DFT results

*H2O → *OH + *H over Rh(111) by RPBE//rev-vdW-DF2 -> activation barrier relative to the adsorbed reactant 1.01 eV, transition-state energy relative to the gas-phase reactant 0.93 eV